Calculated properties

Calculations on AlRuLa₂O₆ in #148 (uniaxial [0001] strain of -1.5%, laterally clamped) with DFT (PBEsol) yield an average DOS within approximately ±0.2 eV of the Fermi level of 0.439 states/eV per atom, a spin polarisation of the electronic states near the Fermi level of -87.72 %, a highest spin magnetic moment among all atomic sites of 0.541 μB, an E_strain of 2.350 meV atom⁻¹ and a uniaxial stress σ (positive in tension) of -4.349 GPa.
Calculations on SnWO5 in I4mm (at 1.5 GPa) with DFT (PBE) yield a volumetric change of -1.392 %.